| Crystal | Method | Remark | Result |
|---|---|---|---|
| anatase-type TiO2 (101) with an In (101) overlayer | r2SCAN+rVV10 with HSE06 band edges | - | electron barrier 0.11 eV |
| ScPt3 (100) contact on orthorhombic BaTiO3 (100) | r2SCAN+rVV10 with HSE06 band edges | this method failed a lab check: a barrier's change between two metals on one substrate | electron barrier 0.42 eV; hole barrier 3.09 eV |